Within r2SCAN molecular dynamics, the recoil ejection of AlF from the surface of fluorinated α-Al2O3(0001), with 15.3 bridging F per nm² (kick along the outward normal to the group AlF as a whole with ligands that it shared with its neighbours, which has 3 Al-O, 2 Al-F and 1 F-Al bonds to the surface and whose Al lies 0.84 Å below the highest atom, 1.37 nm² cell at 0 K, one trajectory after a recoil of 7.416 eV) (remark: may be off, as the trajectory didn't conserve energy well) is found to have an AlF center-of-mass kinetic energy along the surface normal at 154.67 fs of 0.21 eV.